Formula	Space group	Theory	Result
lithium orthovanadate (Li₃VO₄)	P2/c	HSE06	average distance from V to its 4 nearest neighbors 1.780 angstrom
HfV₂Ta₆C₆	Immm	r2SCAN	average distance from V to its 4 nearest neighbors 2.142 angstrom
Zr2NbVO8F2	Cm	HSE06	average distance from V to its 4 nearest neighbors 1.704 angstrom; average distance from Nb to its 4 nearest neighbors 1.821 angstrom
Nb₃V₃C₄	Amm2	r2SCAN	average distance from V to its 4 nearest neighbors 2.295 angstrom